First-principles data

compound & space group & case & theory & remark & result \\
\hline
OH-terminated amorphous SiO2 (4.1 OH nm⁻²) & - & tetraisopropoxohafnium adsorbed on a full inhibitor layer of acetic acid (bound by AcOH + OH* → C2H3O2* + H2O; 3.4 per nm²), 1.45 nm² cell & transition-state theory on ωB97M-V//r²SCAN+rVV10 & not checked against measurements; one patch of a glass that a learned potential made; the slab has a lower form; with estimated vibrations & kB T² d ln k_des/dT for molecular desorption at 250 °C 1.78 eV; log10 k_des (k_des in s⁻¹) for desorption of the intact molecule at 150 °C 1.9; log10 k_des (k_des in s⁻¹) for desorption of the intact molecule at 250 °C 5.9; log10 k_des (k_des in s⁻¹) for desorption of the intact molecule at 350 °C 8.7 \\
cubic purple plague (AuAl2) & No. 225 & 0.2 at.% excess Al & r²SCAN + transition-state theory with r²SCAN vibrations & this method missed its lab check on diffusion in compounds; a lower path may exist & local Arrhenius slope at 300 °C, as an activation energy, of the net-transport (not tracer) diffusivity of Al 2.27 eV; log10 of the mass-transport (non-tracer) diffusion coefficient of Al in cm²/s at 100 °C -33.0; log10 of the mass-transport (non-tracer) diffusion coefficient of Al in cm²/s at 300 °C -22.3; log10 of the mass-transport (non-tracer) diffusion coefficient of Al in cm²/s at 400 °C -19.3; D0 of Al for net transport (not tracer diffusion) 0.004 cm²/s; ΔV* for Al diffusion (net transport, not tracer) -0.34 atomic volumes \\